When CuZnZr (P6̄m2) is calculated with r2SCAN, the absorption of a small sphere in water (400 to 700 nm) is 15 μm²/μm³ and the absorption of a small sphere in water (700 to 1350 nm) is 4.1 μm²/μm³.
When Ga₂LaRu₂ (I4/mmm) is calculated with r2SCAN, the width of hyperbolic range is 0.00 eV and the mean interband ε2 from 800 to 2500 nm is 45.
We ran r2SCAN+rVV10 on C₁₄H₈Se₂ (P2₁/c) and found that its bulk over shear modulus is 2.21, its longitudinal sound speed is 2.99 km/s, its transverse sound speed is 1.59 km/s, its mean sound speed is 1.77 km/s, its Debye temperature is 235 K and its minimum lattice thermal conductivity is 0.68 W/(m K).
When SmTiGe (P4/nmm) is calculated with r2SCAN, the net moment without 4f moments is 1.46 μB per formula unit, the magnetisation without 4f moments is 0.26 T and the spin polarisation at Fermi level percent without 4f moments is 9.
We ran r2SCAN on AlPu₃ (Pm3̄m) and found that its interband ε2 (3 eV) is 13 and its interband ε2 (5 eV) is 7.5.
We ran r2SCAN on BCZr₂ (Cmcm) and found that its reflectance (450 nm) is 42 %, its reflectance (550 nm) is 42 %, its reflectance (633 nm) is 45 % and its reflectance (650 nm) is 46 %.
When CO₃Sr (P2₁/m) is calculated with r2SCAN + SOC, the valence spin splitting is 0.00 meV, the valence spin splitting coefficient α is 0.00 eV Å, the conduction spin splitting is 0.00 meV and the conduction spin splitting coefficient α is 0.00 eV Å.
We ran HSE06 on BiO₅Sr₂Zn (Cmc2₁) and found that its theoretical band gap is 0.0 eV.
When CsVSeS2 (P-1) is calculated with r2SCAN+rVV10, the energy above hull is 4 meV/atom, the cohesive energy is 4.09 eV/atom and the density is 3.90 g/cm³.
When Ga₂InSr₂ (C2/m) is calculated with r2SCAN, the unscreened plasma energy of free electrons is 2.63 eV, the least unscreened plasma energy over polarisations is 1.88 eV, the lowest plasmon is 11.27 eV, the sunlight absorbed by an opaque piece is 46 %, the daylight through a 10 nm film is 21 % and the width of hyperbolic range is 0.00 eV.
When BiPd₆Pt₂ (C2/m) is calculated with r2SCAN, the bulk modulus is 179 GPa.
We ran HSE06 on Br₈K₃Na₃Sc (R3̄m) and found that its sizes of the largest moments within atomic spheres (Sc) is 0.73 μB.
We ran r2SCAN on CCrGaTa (P3̄m1) and found that its interband ε2 (3 eV) is 18 and its interband ε2 (5 eV) is 12.
When B₆Ni₂₀Sn₃ (Fm3̄m) is calculated with r2SCAN, the mean Bader basin volume (Ni) is 10.4 Å³, the mean Bader basin volume (Sn) is 14.6 Å³ and the mean Bader basin volume (B) is 7.4 Å³.
We ran r2SCAN+U on K2Cr3Cl2F6 (P21/c) and found that its gap slope with pressure is 22.5 meV/GPa, its theoretical gap slope with log volume is -0.85 eV, its theoretical least direct gap slope with log volume is -0.87 eV, its log moment slope with log volume is 0.07 and its hydrostatic bulk modulus is 37.7 GPa.
When BrCl₄Pa (Pnnm) is calculated with r2SCAN+rVV10, the electron density of states mass is 40 m_e, the effective density of conduction states at 300 K is 6.3e+21 per cm³, the distance to the next conduction band is 0.00 eV, the hole mass is 5.1 m_e, the hole density of states mass is 7.1 m_e and the effective density of valence states at 300 K is 4.7e+20 per cm³.